We ran rSCAN on a neutral Ne interstitial in HfZr6In (P-6m2) (24-atom cell) and found that its average DOS within approximately ±0.4 eV of the Fermi level is 0.875 states/eV per atom.

When Bi substituting for Sn in ordered ZnSn0.5Si0.5O3 (C2) (site fraction 1/4) is calculated with DFT-r2SCAN, the unit cell dimension a is 10.26 Å, the b-axis length is 9.872 Å, the c-axis lattice parameter is 5.662 Å, the average nearest-neighbor distance at the 4-coordinate dopant site is 2.141 Å and the change in average atomic volume is 2.292 %.

We ran r²SCAN+D3(BJ)-ATM on neutral interstitial O in Ta3Pt (Pm-3n) (32-site supercell) and found that its average DOS within approximately ±0.4 eV of the Fermi level is 0.812 states/eV per atom.

When Zr substituting for Ca (next to 4 Ag and 4 Zn) in Ca3Ag2Zn (P4/mmm) (site fraction 1/12) is calculated with DFT-PBEsol, the energy of substitution is 0.28 eV.